Calculations on Ti2NP [R-3m] with PET-OMat-S (machine-learned potential) yield a formation enthalpy of -1.3 eV/atom.
With DFT-PBE, we obtain for SnSi3C4 [P3m1] (+1.5% biaxial strain in the (0001) plane) an E_strain of 7.440 meV per atom and a half-trace of the in-plane stress tensor (compression negative) of 6.575 GPa.
Calculations on InGaSeTe [R3m] (-3% biaxial strain in the (0001) plane) with PBE+D3(BJ) yield a frequency of the lowest Γ-point optical mode (negative values denote imaginary frequencies) of 41.33 1/cm.
With DFT-PBEsol, we obtain for a two-dimensional structure of TiVSe₂Te₂ (+1% in-plane biaxial strain) a N(E) within ~0.2 eV of EF of 0.555 states/eV per atom, a spin polarization near EF of 45.36 %, a highest spin moment of any atom of 1.203 Bohr magnetons, an E_strain of 1.367 meV per atom and an average in-plane stress σ2D (+ tensile, − compressive) of 0.658 N/m.